Crystal & Space group & System & Method & Result \\
\hline
NaAg3HfS4 & P-43m & - & HISS & theoretical largest spacing between adjacent energy levels near the Fermi level 2.809 eV; theoretical HOMO-LUMO gap 2.809 eV \\
TaRuRhGe(100) slab & I-4m2 & 6.0 Å film & HSE06 & theoretical energy band gap 0.00 eV \\